Simulation summary

Formula; System; Functional; Remark; Final-state energy relative to the isolated neutral passivated site and gas-phase H2O [eV]
a Si dangling bond (backed by two O and one Si) near the interface of SiO2 on Si0.75Ge0.25(110) strained to Si; 1.4 Å into the amorphous SiO2 from interface 1, total charge 0, reaction: Si-H + H2O → Si-OH + H2; r2SCAN+rVV10; "one path at one site in one model; the products have a lower arrangement; not checked against measurements"; -0.69